DFT results

At the r2SCAN + Boltzmann transport with a constant mean free path level, Ba5Sn3 (I4/mcm) (after r2SCAN structural relaxation) (remark: not checked against measurements; its Fermi surface is small, so slight doping could change this greatly) shows an orbital magnetoresistance with the field perpendicular to the current (three-axis average, field × mean free path = 100 T nm) of 2.3 %, an orbital magnetoresistance with the field perpendicular to the current (three-axis average, field × mean free path = 1000 T nm) of 110 %, an orbital LMR at B × MFP = 100 T nm (mean of three axes) of 0.20 % and an orbital LMR at B × MFP = 1000 T nm (mean of three axes) of 2.6 %.